compound, system, theory, remark, result
amorphous HfO2/monolayer WSe2 stack, "O dangling bond (backed by two Hf) with Cl in place of the O (charge 0; 0.9 Å into the amorphous HfO2 from the interface; nearest its centre are Cl at 0.0 Å, Hf at 2.5 Å and Hf at 2.6 Å) in a stack", PBEsol on HSE06+D3(BJ) geometries, atoms' shifts narrowly missed their lab check; one small model of the interface, "defect-induced initial-state Hf 4f core-level shift for one atom 2.5 Å from the defect center -0.01 eV; defect-induced initial-state Hf 4f core-level shift for one atom 2.6 Å from the defect center -0.09 eV; defect-induced ΔEB(O 1s) (initial state, averaged over 2 atoms 2.9 Å from the defect center, lower of 2 distinct values there) 0.03 eV; defect-induced O 1s core-level binding energy shift (initial-state approximation, single atom at 2.9 Å from the defect centre, higher-valued of 2 groups there) 0.10 eV; defect-induced initial-state Se 3d core-level shift for one atom 3.0 Å from the defect center -0.17 eV; defect-induced initial-state O 1s core-level shift for one atom 3.2 Å from the defect center -0.11 eV"
amorphous HfO2 film on amorphous InGaZnO4, "interstitial O (charge -2; 5.8 Å into the amorphous HfO2 from the interface; nearest its centre are O at 0.0 Å, Hf at 2.0 Å and Hf at 2.0 Å) in a stack", PBEsol on HSE06 geometries, atoms' shifts narrowly missed their lab check; one small model of the interface; includes a wider rearrangement of the stack; atoms move off their sites, defect-induced initial-state Hf 4f core-level shift for one atom 3.3 Å from the defect center 0.05 eV; defect-induced initial-state O 1s core-level shift for one atom 3.4 Å from the defect center -0.18 eV; defect-induced initial-state Hf 4f core-level shift for one atom 3.5 Å from the defect center -0.58 eV; defect-induced initial-state O 1s core-level shift for one atom 3.7 Å from the defect center -0.64 eV
monoclinic HfO2(001)/amorphous SiO2 stack, "O vacancy (charge -2; 3.4 Å into the monoclinic HfO2 from the interface; nearest its centre are Hf at 1.8 Å, Hf at 2.0 Å and Hf at 2.1 Å) in a stack", PBEsol on HSE06 geometries, atoms' shifts narrowly missed their lab check; one small model of the interface, "defect-induced initial-state Hf 4f core-level shift for one atom 1.8 Å from the defect center -0.59 eV; defect-induced initial-state Hf 4f core-level shift for one atom 2.0 Å from the defect center -0.40 eV; defect-induced initial-state Hf 4f core-level shift for one atom 2.1 Å from the defect center -0.85 eV; defect-induced initial-state O 1s core-level shift for one atom 2.5 Å from the defect center -0.22 eV; initial-state ΔBE(O 1s) due to the defect (single atom, lower ΔBE of 2 site types 2.6 Å from defect center) -0.35 eV; defect-induced O 1s core-level binding energy shift (initial-state approximation, single atom at 2.6 Å from the defect centre, higher-valued of 2 groups there) -0.20 eV"
m-phase HfO2(001) contacted on both sides by Ti3AlC(001), "Cl on C's site (0.8 Å into the electrode from the electrode's outer plane; nearest its centre are Cl at 0.0 Å, Ti at 2.3 Å and Ti at 2.3 Å) in a stack", PBEsol on r²SCAN geometries, atoms' shifts narrowly missed their lab check; one small model of the interface; includes a wider rearrangement of the stack; the stack's own moments are left out, defect-induced initial-state Hf 4f core-level shift for one atom 4.0 Å from the defect center 0.04 eV; defect-induced initial-state Ti 2p core-level shift for one atom 4.1 Å from the defect center 0.11 eV
film of HfO2 on SiO2-covered Si(110), "O vacancy (charge +2; 0.9 Å into the amorphous HfO2 from the SiO2/HfO2 interface nearest the channel's upper face; nearest its centre are Hf at 2.1 Å, O at 2.1 Å and O at 2.1 Å) in a stack", PBEsol on HSE06 geometries, atoms' shifts narrowly missed their lab check; one small model of the interface; includes a wider rearrangement of the stack, "defect-induced initial-state Hf 4f core-level shift for one atom 2.1 Å from the defect center 0.97 eV; initial-state ΔBE(O 1s) due to the defect (single atom, lower ΔBE of 2 site types 2.1 Å from defect center) 0.09 eV; defect-induced O 1s core-level binding energy shift (initial-state approximation, single atom at 2.1 Å from the defect centre, higher-valued of 2 groups there) 0.67 eV; defect-induced initial-state O 1s core-level shift for one atom 2.3 Å from the defect center 1.45 eV; defect-induced initial-state Hf 4f core-level shift for one atom 2.3 Å from the defect center -0.15 eV; defect-induced initial-state O 1s core-level shift for one atom 2.5 Å from the defect center 0.48 eV"